According to r²SCAN, the (010) surface of AlBO3 (Cc) has an ionization potential of 8.2 eV.
According to r²SCAN+rVV10, the (02-21) surface of PbSn3O8 (R-3) has an ionization potential of 7.8 eV.
At the r²SCAN level, the (0001) surface of Mg₃Al₄N₆ (magnesium aluminum nitride) (P3̄m1) shows an ionization potential of 2.6 eV.
At the r²SCAN level, the (101) surface of CsAgF₂ (cesium silver fluoride) (P4/mmm) shows an ionization potential of 4.4 eV.
At the r²SCAN level, the (100) surface of ZnS (zinc sulfide) (P4₂/mnm) shows an ionization potential of 6.3 eV. In the lab, ZnS (phase not stated) shows an ionisation energy of 7.5 eV (photothreshold).
At the r²SCAN+rVV10 level, the (001) surface of KBeAlAs₂ (potassium beryllium aluminum arsenide) (I4̄m2) shows an ionization potential of 1.8 eV.
At the r²SCAN level, the (111) NaBi₂Sb₃O₁₁ surface (Pn3̄) shows an ionization potential of 6.8 eV.
According to r²SCAN, the (001) Rb₂HgZn₂GeTe₆ surface (C2/c) has an ionization potential of 4.4 eV.